- B1 gallium phosphide: DFT-PBEsol theoretical energy band gap 0.00 eV [observed: GaP (F-43m): band gap 2.24 eV (300 K)]